DFT results

## Ba1 Bi2 Mg2(01-11) surface (space group P-3m1, #164)
r2SCAN+rVV10 results
E_surf: 0.46 J/m^2

## La4Pt6O19 (space group I23), (411) surface
r2SCAN results
E_surf: 1.60 J/m^2

## Al1 In1 Pd3 Pt1(120) surface (space group Pmn2_1, #31)
r2SCAN+rVV10 results
E_surf: 1.66 J/m^2

## Sc5ZrN4 (space group C2/m), (001) surface
r2SCAN results
E_surf: 1.81 J/m^2